amorphous indium-gallium oxide (1:5 In:Ga), Ga atom (bonded to 4 O; to 5 O without the defect; 3.34 Å from the defect) at interstitial H (charge -1; as a hydroxyl; nearest metals Ga at 2.3 Å, Ga at 2.6 Å, In at 2.7 Å, Ga at 2.8 Å and Ga at 3.1 Å) / HSE06 on r²SCAN geometries (remark: such values missed their lab check; a learned potential made the glass; metals trap two of the electrons, and in HSE06 such forms are almost never as stable as charge +1) / ⁷¹Ga quadrupolar coupling constant C_Q 26.8 MHz
amorphous gallium-zinc oxide (2:1 Ga:Zn), Ga atom (bonded to 4 O; 2.90 Å from the defect) at interstitial H (charge +1; as a hydroxyl; nearest metals Ga at 2.4 Å, Ga at 2.4 Å, Ga at 2.6 Å, Ga at 2.9 Å and Ga at 2.9 Å) / LAK on r²SCAN geometries (remark: such values missed their lab check; a learned potential made the glass; includes a lasting rearrangement of the glass) / ⁷¹Ga quadrupolar coupling constant C_Q 20.0 MHz
amorphous Ga2O3, Ga atom (bonded to 4 O; 3.45 Å from the defect) at an O vacancy with one H 2.5 Å away (charge -1; as H on metal; the missing O was bonded to 3 Ga; the metals nearest to the vacant site are Ga at 1.1 Å, Ga at 1.6 Å, Ga at 2.5 Å, Ga at 3.1 Å and Ga at 3.4 Å) / LAK on r²SCAN geometries (remark: such values missed their lab check; a learned potential made the glass; metals trap two of the electrons) / ⁷¹Ga quadrupolar coupling constant C_Q 26.4 MHz
amorphous Ga-Zn oxide (Ga:Zn = 5:1), Ga atom (bonded to 4 O at 1.81 to 1.92 Å), defect-free, quenched sample 5 / HSE06 on r²SCAN geometries (remark: such values missed their lab check; a learned potential made the glass) / ⁷¹Ga quadrupolar coupling constant C_Q 18.2 MHz
amorphous In-Ga-Zn oxide (In:Ga:Zn = 2:3:1), Ga atom (bonded to 4 O; to 5 O without the defect; 3.51 Å from the defect) at interstitial H (charge -1; as H on metal; nearest metals Zn at 1.6 Å, Ga at 1.7 Å, Ga at 3.2 Å, Ga at 3.5 Å and Zn at 3.6 Å) / HSE06 on r²SCAN geometries (remark: such values missed their lab check; a learned potential made the glass; usually not the lowest form at this charge) / ⁷¹Ga quadrupolar coupling constant C_Q -31.7 MHz
amorphous InGaZnO4 (cooled at 3 K/ps), Ga atom (with a share of the trapped electrons; neighbours O at 1.86, 1.91 and 1.95 Å; nearest metal Ga at 2.35 Å; 1.95 Å from the defect) at an O vacancy holding one H (charge -1; as H on metal; the missing O was bonded to 3 Ga; nearest metals Ga at 1.7 Å, Ga at 2.0 Å, Ga at 2.2 Å, Ga at 3.0 Å and Zn at 3.3 Å) / HSE06 on r²SCAN geometries (remark: such values missed their lab check; a learned potential made the glass; metals trap two of the electrons, and in HSE06 such forms are almost never as stable as charge +1) / ⁷¹Ga quadrupolar coupling constant C_Q -36.3 MHz / quadrupolar asymmetry 0.35
a-InGaZnO (In:Ga:Zn = 1:4:1), Ga atom (bonded to 4 O; 2.52 Å from the defect) at interstitial H (charge -1; as a hydroxyl; nearest metals Ga at 2.5 Å, In at 2.7 Å, In at 2.8 Å, In at 3.2 Å and Ga at 3.2 Å) / r²SCAN (remark: such values missed their lab check; a learned potential made the glass; metals trap two of the electrons, and in HSE06 such forms are almost never as stable as charge +1) / ⁷¹Ga quadrupolar coupling constant C_Q 11.5 MHz / quadrupolar asymmetry 0.54
amorphous indium-gallium oxide (1:2 In:Ga), Ga atom (bonded to 4 O; 3.29 Å from the defect) at an O vacancy (charge 0; the missing O was bonded to 1 In and 2 Ga; nearest metals Ga at 1.5 Å, In at 1.5 Å, Ga at 2.5 Å, Ga at 3.3 Å and In at 3.4 Å) / HSE06 on r²SCAN geometries (remark: such values missed their lab check; a learned potential made the glass) / ⁷¹Ga quadrupolar coupling constant C_Q 12.6 MHz
amorphous Ga-Zn oxide (Ga:Zn = 1:1), Ga atom (bonded to 5 O at 1.83 to 2.22 Å), defect-free, quenched sample 7 / HSE06 on r²SCAN geometries (remark: such values missed their lab check; a learned potential made the glass) / ⁷¹Ga quadrupolar coupling constant C_Q 23.7 MHz